DFT results

Within PBEsol, Ag2ZnGeSe4 (space group Pmn21) is found to have a theoretical E$_{g}$ of 0.0 eV.